Compound, Space group, System, Theory, net spin moment [μ_B/atom]
RhCoZnAl, F-43m, "(110) surface, 4.1 Å film", DFT (LDA), 0.28